| crystal | space group | case | theory | remark | result |
|---|---|---|---|---|---|
| Al3AuPd2 | P4/mmm | in the unit cell of Pd2NiAl3 | optB88-vdW | - | near-Fermi-level density of states (DOS, window half-width ≈ 0.2 eV) 0.239 states/eV per atom |
| ScYOSe2 | P4/nmm | - | HISS+SOC | - | mean atomic volume 20.5 Å3/atom |
| SrGeF | R-3m | - | LDA | - | mean atomic volume 19.7 Å3/atom |
| NiFe2Hf3 | P4/mmm | uniaxial strain ∥ [100]: +2% | HSE | without LO-TO splitting | top zone-centre optical mode 247 cm^-1 |